Within r2SCAN + spin-orbit coupling, Cu2ZnGeTe2S2 [C2] (remark: The undoped crystal's own electrons and holes change the coefficient by 10 μV/K or more up to 10¹⁹ per cm³ at 600 K and up to 10²⁰ at 900 K, and the second set's often at heavier doping and lower temperature too. Those values, of which some even have their sign reversed, hang on the gap, and on giving electrons and holes the same relaxation time. r2SCAN usually makes a gap too narrow. HSE06 gives these bands a gap of 0.93 eV) is found to have a S (undoped, τ ∝ 1/DOS, 300 K) of -534 μV/K, a S (undoped, τ ∝ 1/DOS, 600 K) of -275 μV/K and a S (undoped, τ ∝ 1/DOS, 900 K) of -197 μV/K.
Within r2SCAN + spin-orbit coupling, BiGaS3 [Ama2] is found to have a S (undoped, τ ∝ 1/DOS, 900 K) of -798 μV/K.